With DFT (r2SCAN), we obtain for ScZrC2 (R-3m) a density of 5.13 g/cm³, an energy above competing phases of 139 meV/atom, a cohesive energy of 6.89 eV/atom and a states at Fermi level of 0.48 per eV per atom.

With r2SCAN+rVV10, we obtain for the lanthanum gallium selenide La3GaSe6 (Cmc2_1) a formation energy of -1.9 eV/atom.

With HSE06+TS (on r2SCAN+rVV10's structures), we obtain for TaHS2 (R3m) (scheme: MBD-FI, parts: layers) an exfoliation energy in HSE06+TS of 31.2 meV/Å².

Calculations on YCu4Al8 intermetallic (I4/mmm) with DFT (r2SCAN) yield a volume of 15 Å³/atom.

With DFT (r2SCAN), we obtain for the (010) surface plane of Os2GaAl3 intermetallic (Amm2) a work function of 4.6 eV.

Calculations on Mg4Zn4P12ON24 (P-43m) with r2SCAN+rVV10 yield an electron self-trapping energy of 0.77 eV and a depth of the self-trapped electron's level of 1.79 eV.

With r2SCAN+rVV10, we obtain for As2Se3 (R3) a shear modulus of 7 GPa and a Young's modulus of 19 GPa. In experiments on As2Se3 (amorphous), the shear modulus is 8 GPa. In experiments on As2Se3 (amorphous, glass), the Young's modulus is 18.3 GPa.

With PET-MAD corrected by r2SCAN, by classical dynamics, we obtain for HfGeO4 (I4_1/a) (element: O, temperature: 1200, vacancies: 2) an activation energy of O's diffusion with 2% of its sites empty, in dynamics under a potential corrected by DFT of 1.15 eV.

Calculations on the actinium germanide AcGe3 (I4/mmm) with DFT (r2SCAN) yield a magnetic moment of 0.0 μB/atom.

Calculations on the silver aluminum oxide AgAl24O36 (P2/m) with DFT (r2SCAN) yield a magnetic moment of 0.0 μB/atom.

Calculations on Ga2SeS (P-3m1) with r2SCAN+rVV10 yield a volume of 23 Å³/atom.

Calculations on Fe4Co3 intermetallic (R-3m) with DFT (r2SCAN) yield a formation energy of -0.1 eV/atom.

Calculations on interstitial H in BeAl14SiC12 (Cm) with the study of a defect (r2SCAN, against HSE06's band edges) yield a defect's formation energy in mid-gap, under the growth that favours it of 1.05 eV.

Calculations on VO2F·H2O (Pc) (scheme: MBD-FI, parts: layers) with HSE06+TS (on r2SCAN+rVV10's structures) yield an exfoliation energy in HSE06+TS of 48.9 meV/Å².

Calculations on the lithium manganese nitride Li2MnN (P6/mmm) with DFT (r2SCAN) yield a density of 3.06 g/cm³, an energy above competing phases of 0 meV/atom, a cohesive energy of 3.30 eV/atom and a states at Fermi level of 0.14 per eV per atom.

With r2SCAN+rVV10, we obtain for the lead palladium oxide PbPdO2 (Imma) a magnetic moment of 0.0 μB/atom.

Calculations on CuBeO2 (P42/mmc) with r2SCAN+U yield a shear modulus of 68 GPa and a Young's modulus of 182 GPa.

With r2SCAN0, we obtain for the lutetium scandium aluminum oxide Lu6Sc5AlO18 (Cm) a volume of 13 Å³/atom.

Calculations on KNaZn2H2Te2 (P2_1/m) with r2SCAN+rVV10 yield a bulk modulus of 16 GPa.

Calculations on Zn15Os(CO3)16 (R-3) with DFT (r2SCAN) yield a bulk modulus of 138 GPa.

Calculations on the zirconium tin oxide Zr2SnO6 (P4_2/mnm) with hybrid DFT (HSE06) yield a formation energy of -2.9 eV/atom.

Calculations on Cs4SnTe3Se (Pnma) with hybrid DFT (HSE06) yield a calculated least direct gap of 2.22 eV and a calculated band gap with spin-orbit coupling of 2.09 eV.

With r2SCAN+rVV10, we obtain for the (0001) surface plane of RbPt3In5Ga intermetallic (R-3m) a work function of 2.5 eV.

Calculations on the silver cadmium aluminum oxide AgCd2AlO4 (I-42m) with hybrid DFT (HSE06) yield a calculated least direct gap of 1.78 eV and a calculated band gap with spin-orbit coupling of 1.34 eV.